Computed values

| Formula | Symmetry | System | Functional | Remark | Result | expt. |
|---|---|---|---|---|---|---|
| RbLi2F3 | Immm, no. 71 | - | SevenNet-l3i5 (machine-learned potential) | - | VRH shear modulus G 16.02 GPa; Hill Young's modulus EH 42.62 GPa; Poisson's ratio (Voigt–Reuss–Hill average) 0.330 | - |
| LaYAl2 | P4/mmm, no. 123 | - | GGA-PBEsol | - | volume per atom 24.5 Å^3/atom | - |
| Pb2In2O5 | P4/mmm, no. 123 | - | LDA | - | volume per atom 14.9 Å^3/atom | - |
| In3Ga2P4Sb | R3m, no. 160 | +0.8% biaxial strain in the (0001) plane | r²SCAN+D4 | - | volume per atom 25.2 Å^3/atom | - |
| InAlP2 | R3m, no. 160 | +3% biaxial strain in the (11-20) plane | M11 | - | theoretical minimum direct band gap 6.420 eV | Al0.5In0.5P (alloy, F-43m): smallest direct gap = 2.61 eV (film, 6e+17 carriers per cm³, p-type cladding layer in laser structure, photoreflectance) |
| In4As3P | Cm, no. 8 | - | HSE | - | enthalpy of formation -0.35 eV/atom | - |
| HfSnGe2O8 | C2/m | - | r²SCAN-L | - | electron effective mass 0.30 mₑ | - |
| InAl2P2Sb | Imm2, no. 44 | - | PET-OMat-S+D3(BJ) (machine-learned potential) | - | lowest Γ-point phonon frequency excluding acoustic modes (imaginary reported as negative) 58.40 1/cm; lattice thermal conductivity (κxx + κyy + κzz)/3 at room temperature 12.95 W/m·K; average κL at room temperature (isotopically pure) 13.00 W/m·K | - |
| Ge3Sc2Se2Te4 | R3m, no. 160 | - | r²SCAN+rVV10 | - | volume per atom 26.8 Å^3/atom | - |
| NaAlVO4 | I-4 | - | MACE-MPA-0 (machine-learned potential) | - | lowest Γ-point phonon frequency excluding acoustic modes (imaginary reported as negative) 118.4 1/cm | - |
| Tl2Pb2S3 | C2/m, no. 12 | +2% biaxial strain in the (001) plane | rVV10 | - | volume per atom 29.9 Å^3/atom | - |
| Zr5Co | P4/mmm, no. 123 | on the lattice of Ti5Co | LDA (VWN) | - | mean density of states in a window of roughly ±0.2 eV centred on EF 0.897 states/eV per atom | - |
| TaNb3C2P2 | P3m1 | - | GGA-PBEsol | - | lowest Γ-point phonon frequency excluding acoustic modes (imaginary reported as negative) 113.3 1/cm | - |
| AuAgIn4 | P4/mmm | - | HSEsol | - | lowest Γ-point phonon frequency excluding acoustic modes (imaginary reported as negative) 55.77 1/cm | - |
| Ba2ReH7 | Cm, no. 8 | - | WC | - | enthalpy of formation -0.45 eV/atom | - |
| NiZrF6 | R-3, no. 148 | - | HSE | - | theoretical Eg 6.35 eV | - |
| Mn5Ge | Cmmm, no. 65 | - | PET-OMat-S (machine-learned potential) | without LO-TO splitting | ω_max(Γ) 287 1/cm | - |
| Pb5Se4Te | C2/m | -0.75% uniaxial strain along [001] | GFN1-xTB (tight binding) | - | lowest Γ-point phonon frequency excluding acoustic modes (imaginary reported as negative) -52.44 1/cm | - |
| CaRh3GaGe | P-6m2, no. 187 | - | PBEsol+DMFT | - | maximum dynamically screened moment of a d shell in the paramagnetic state 0.037 Bohr magnetons; maximum short-time (τ = 0) d-shell moment 1.135 Bohr magnetons; m*/m_band 1.091 | - |
| NbNiAs | P-62m, no. 189 | - | MACE-MPA-0 (machine-learned potential) | without LO-TO splitting | ω_max(Γ) 240 1/cm | - |
| CsRbLiRhBr6 | P3m1 | +3% biaxial strain in the (11-20) plane | B3PW91 | - | theoretical Eg 3.33 eV | - |
| Pb2SnSTeSe | C2, no. 5 | - | AM05 | - | volume per atom 28.7 Å^3/atom | - |
| Mg5Hg2S6Se | Imm2, no. 44 | - | GGA-PBEsol | - | harmonic average of the effective mass of holes over crystal directions 0.532 mₑ | - |
| LaCoP | I41md, no. 109 | - | PBEsol+SOC | - | theoretical Eg 0.00 eV | - |